Simulation summary

Compound, Space group, System, Method, Remark, Result
antiparallel bilayer of CdI2-type ZnBr2 on GaSe with its upper layer shifted 5/12 of the cell's long diagonal from AbbA AcB stacking, -, "labels start at the bottom plane, anions in upper case, common lattice imposed by strain, AbbA BaC falls at 1/3", r²SCAN+rVV10, not checked against measurements, energy relative to AbbA BaC stacking 6.87 meV per unit cell; interlayer spacing between the facing atomic planes 3.376 Å; electrostatic potential step (vacuum above minus below) 66.7 mV
"2×1-reconstructed Si0.5Ge0.5(100) surface, one F per dimer atom", -, "etch step (*Ge)(*Si)(*SiF)GeF + F(g) → (*Ge)(*Si)GeF2 + *SiF• (F• breaking the Ge-Si dimer bond, from the Ge side), at a site where one Ge atom starts bonded to F at 1.74, Si at 2.40, Si at 2.47, Ge at 2.44 Å, 1.22 nm² cell", r²SCAN+rVV10, its electronic state is in doubt; one random arrangement of the alloy; the saddle covers only a later part of the step, Ge-F distance at the transition state (a bond that the reaction forms) 1.79 Å; Ge-Si distance at the transition state (a bond that the reaction breaks) 2.72 Å; lower bound on the transition state's imaginary frequency 115 cm-1
ordered Hf0.5Zr0.5O2, "Pc, No. 7", "La(Zr)-Ta(Hf) complex, polar orthorhombic phase, Hf and Zr in alternate (001) planes, charge +1, spin 1/2, about C1 symmetry, nucleus: La with 8 O at 2.29 to 2.88 Å, part of the defect, 2.32 Å from the atom with the most spin", HSE06 hybrid DFT, "a lower, rearranged state exists; the isotropic part lacks core polarization", principal ¹³⁹La hyperfine value (smallest in size) 78.4 MHz; principal ¹³⁹La hyperfine value (middle in size) 79.3 MHz; principal ¹³⁹La hyperfine value (largest in size) 218 MHz
the reaction SiHCl3* → SiCl3* + H* on Si-terminated tetragonal WSi2(112) precovered with 14.5 F per nm², -, 1.24 nm² cell, rev-vdW-DF2, "this method missed its lab check on clean surfaces' barriers; the surface itself rearranges; the layer rearranges into a lower form than its reference; the layer has a lower arrangement that the search missed; counts from the reactant's rearranged layer; may include a further rebuilding of the surface; the barrier may be too low, as DFT didn't follow the whole path", activation barrier from the adsorbed reactant 1.75 eV
"thermal-mode ALD of Mo5Si3, step 1 MoF6, step 2 Si2H6, on the Si-terminated Mo5Si3(110) growth surface", -, "doses: 10 Pa for 2 s then 100 Pa for 10 s, with 5 s purges", a mean-field microkinetic model on r²SCAN+rVV10//rev-vdW-DF2 (worse than guessing on published processes), "this model missed its lab check; some by-products' volatility is assumed; saturation is unsure, as dense layers rebuild the surface; no growth of Mo5Si3; that may be false, as this functional puts deposition too far uphill", net Mo growth per cycle (100 °C) 0.00 atoms/nm²; net Si growth per cycle (100 °C) 0.00 atoms/nm²
"aqueous-phase rupture of the Zr–N linkage in Zr(OH)3-NHZr(OH)3, a molecular model of surface-oxidised zirconium nitride, by water alone", -, "hydrolyzed in pure water, 3 more waters included explicitly", PBE0-D3(BJ)/SMD//B3LYP-D4, "this method missed its lab check; no saddle was found, so a constrained structure stands in for it; includes the metal's uptake of water; the metal may hold too few waters; forms with a further bridge, which can be much lower, were left out", "Gibbs energy of the transition state relative to the separated reactants (Zr-N breaks, 25 °C) -73.3 kJ/mol"
cubic tantalum monocarbide (TaC), "Fm-3m, No. 225", "vacancy-mediated antimony diffusion, C-site substitutional–vacancy pair, vacancy also on the C site", RPBE on r²SCAN geometries, not checked against measurements; activation energies built on it missed their lab check, migration barrier (in all three dimensions) 3.61 eV; top of the highest hop in which the guest moves (above the lowest guest-vacancy pair) 3.49 eV
"SiH2(NHtBu)2 adsorbed on Si(100)-(2×1), with one NH2 and one H on each dimer, and every NH2 on the same side of the row", -, "coverage 0.42 per nm², intact", r²SCAN+rVV10, -, net Bader charge on the adsorbate 0.01 e; vacuum level shift on adsorption -0.10 eV
wurtzite AlN, P63mc, "Mg on Al's site next to Si on Al's site, charge +1, spin 1/2, about C1 symmetry, nucleus: Si with 4 N at 1.74 to 1.79 Å, part of the defect, 3.78 Å from the atom with the most spin", DD-PBE0 on HSE06 geometries, -, net spin on the atom (in its Voronoi cell) 0.000 electrons
"Pd/Au(111) (single adatom, B step, triangular microfacet)", -, -, GGA-PBEsol, -, energy at the step's foot relative to the terrace -0.836 eV
unpassivated (110) face of rutile-structured TiO2, -, "ordered monolayer of C6H6O (R-OH → RO* + H*, R = phenyl, H* on a surface anion)", BEEF-vdW on rev-vdW-DF2 geometries, "not checked against measurements; sensitive to the slab's thickness; a small difference, which magnifies errors", "reaction energy per added molecule (on going from 2.61 to 3.49 per nm², negative if favourable) -1.0 eV"
"a-SiOₓ (x = 1.75, Si40O70 model)", -, "reaction Si-Si + HBr → Si-Br + H-Si of one molecule with one Si-Si bond, cleaving one typical 2.38 Å bond, attacked Si center with 3 O and 1 Si ligands, leaving Si with 3 O and 1 Si, angles to the bond at the leaving atom 107°, 108° and 118°", PBE0-D3(BJ) on r²SCAN+rVV10 geometries, the glass is a bond-switching model, "calculated gap of the cell at Γ (before the molecule comes) 6.54 eV; calculated gap of the cell at Γ (with the molecule beside it, before it reacts) 6.49 eV; calculated gap of the cell at Γ (at the transition state) 5.36 eV; calculated gap of the cell at Γ (in the product) 6.43 eV"
monoclinic gallia, -, "Cl(O)-Zn(Ga) complex, charge-state-specific ground-state geometry", HSE06 hybrid DFT, not checked against measurements, "change in formation energy at a hydrostatic volume change of -1.5% (charge +2, Fermi level at the valence band top) 212 meV; change in formation energy at a hydrostatic volume change of +1.5% (charge +2, Fermi level at the valence band top) -216 meV; change in formation energy at -2% biaxial strain in the (001) plane (charge +2, Fermi level at the valence band top) 241 meV; change in formation energy at +2% biaxial strain in the (001) plane (charge +2, Fermi level at the valence band top) -88 meV; change in formation energy at -1% strain under uniaxial stress along [100] (charge +2, Fermi level at the valence band top) -35 meV; change in formation energy at +1% strain under uniaxial stress along [100] (charge +2, Fermi level at the valence band top) 38 meV"
amorphous SiO2 (4.1 OH/nm²), -, "etch step (*O)3SiF + HF(g) → (*O)2SiF2 + *OH (HF breaking the Si-O back bond), bonded neighbors of one Si in the initial state: F (1.58 Å), O (1.60 Å), O (1.61 Å), O (1.63 Å), lateral cell area 1.45 nm²", transition-state theory on RPBE//r²SCAN+rVV10, "r2SCAN+rVV10 missed its lab check on barriers; one patch of a glass that a learned potential made; one site of one small amorphous model; the reference surface relaxed to a lower form; the surface is metastable, as it has a lower form", "log10 of the rate constant of crossing the barrier in s⁻¹ (from the adsorbed state, 25 °C) -8.5"
decomposition of adsorbed SiI2N(C(CH3)(NCH(CH3)2))(CH(CH3)2) to adsorbed SiIN(C(CH3)(NCH(CH3)2))(CH(CH3)2) and an adsorbed iodine atom on the Co/Si-terminated (110) surface of CoSi2, -, -, harmonic transition-state theory on optB88-vdW//rev-vdW-DF2, the same calculation in rev-vdW-DF2 missed its lab check on barriers; the saddle has no imaginary mode on a rigid slab, "log10 of the forward rate constant in s⁻¹ (200 °C) 10.3; log10 of the forward rate constant in s⁻¹ (300 °C) 10.7; log10 of the forward rate constant in s⁻¹ (400 °C) 11.0; log10 of the backward rate constant in s⁻¹ (300 °C, per site at unit coverages) 8.7"
fifth transition state in the aqueous cleavage of the Si-O bond of SiF3-OSi(OH)3 (a cluster model of SiO2) by acid hydrolysis with H3O⁺, -, "2 further explicit waters, etchant at 1 mol/L, associative path; at this point: Si-O breaks", B3LYP-D4/C-PCM, -, Si-O distance (bond to the leaving group) 2.383 Å; magnitude of the imaginary frequency 44 cm-1
trigonal Al3Ni2, "P-3m1, No. 164", N bound to the Ni vacancy, r²SCAN+rVV10 on rescaled r²SCAN geometries, "not checked against measurements; the lowest interstitial has a host atom off its site, which may take a high barrier to reach; in the undisturbed crystal it would dissolve less, bind to vacancies more strongly and perhaps move faster", log10 of the vacancies per host atom needed to trap half of the N (100 °C) -16.3; log10 of the vacancies per host atom needed to trap half of the N (400 °C) -8.8; log10 of the vacancies per host atom needed to trap half of the N (800 °C) -5.3
zinc substituted for silicon at the (131) twin boundary in C54-structured TiSi2, -, "area per solute 0.73 nm², axis convention a < b < c", RPBE, not checked against measurements, Rice-Wang change in the work of separation per solute atom (negative if embrittling) (solute at its most stable site on either fracture surface) -0.46 eV
hydroxylated monoclinic HfO2(-111) slab carrying 2.3 bridging and 2.3 terminal OH groups per square nanometer, -, "band of the skeletal bend at CH bonded to two C (mixed with the C-C stretch of CH bonded to two C; C-N stretch of NH bonded to C and Hf; the highest in wavenumber of 3 such; one mode per cell) at the reacting site after the step OH* + aniline → NHPh* + H2O, lateral cell size 1.3 nm²", GGA-PBEsol, such values missed their lab check in r2SCAN+rVV10; the product may have lower forms, harmonic wavenumber 842 cm-1
clean Ir(111) surface, -, "loss peak (mostly the rock of CH3 bonded to O) in the infrared difference spectrum (after less before, reacting groups only, field normal to the surface, 20 cm-1 line width) of the step OMe* + H* → MeOH (earlier: MeOH dissociates at a bond to H), lateral cell size 1.0 nm²", r²SCAN+rVV10, not checked against measurements; the product may have lower forms, "infrared intensity lost (per cell, as that of one line of the same height) 7.4 km/mol"
amorphous In-Ga oxide (In:Ga = 2:1), -, "O atom (bonded to 4 In; 3.29 Å from the defect) at an O vacancy (charge +2; the missing O was bonded to 1 In and 2 Ga; nearest metals Ga at 2.1 Å, Ga at 2.2 Å, In at 2.3 Å, Ga at 3.2 Å and In at 3.5 Å)", r2SCAN meta-GGA, "not checked against measurements; a learned potential made the glass; without the cell's charged background, about 0.2 eV higher per unit of positive charge; with the core hole its sign may differ", initial-state O 1s binding-energy shift (relative to its element's mean in the defect-free film) 0.32 eV; initial-state O 1s binding-energy shift (relative to the same atom without the defect) 0.13 eV
zinc-blende GaAs, F-43m, "As on Ga's site next to Zn on Ga's site, in its lowest form at each charge", HSE06 hybrid DFT, -, transition level above the valence band top at a hydrostatic volume change of -1.5% (0/-1) 1.094 eV; transition level above the valence band top at a hydrostatic volume change of +1.5% (0/-1) 1.042 eV; transition level above the valence band top at -2% biaxial strain in the (001) plane in the most favourable orientation (0/-1) 1.010 eV; transition level above the valence band top at +2% biaxial strain in the (001) plane in the most favourable orientation (0/-1) 0.878 eV; transition level above the valence band top at -1% strain under uniaxial stress along [110] in the most favourable orientation (0/-1) 1.006 eV; transition level above the valence band top at +1% strain under uniaxial stress along [110] in the most favourable orientation (0/-1) 1.011 eV
non-crystalline Ga-Zn oxide of metal composition Ga:Zn = 1:5, -, "O atom (neighbours Ga at 1.80 Å (which has 4 O), Ga at 1.83 Å (4 O), Zn at 2.14 Å (3 O); 3.13 Å from the defect) at interstitial H (charge -1; as H on metal; nearest metals Zn at 1.6 Å, Zn at 1.8 Å, Zn at 3.1 Å, Zn at 3.2 Å and Ga at 3.3 Å)", r2SCAN meta-GGA, "not checked against measurements; a learned potential made the glass; usually not the lowest form at this charge; without the cell's charged background, about 0.2 eV higher per unit of positive charge; with the core hole its sign may differ", initial-state O 1s binding-energy shift (relative to its element's mean in the defect-free film) -0.10 eV; initial-state O 1s binding-energy shift (relative to the same atom without the defect) -0.41 eV
trigonal tungsten semicarbide (W2C), "P-31m, No. 162", "Sc(W), element-rich limits at μ_i = μ_i(pure element) or where a vacancy formation energy reaches zero, other compounds neglected", r2SCAN meta-GGA, not checked against measurements, "solution energy (W-rich, Sc from bulk Sc) -1.69 eV; solution energy (C-rich, Sc from bulk Sc) -1.73 eV"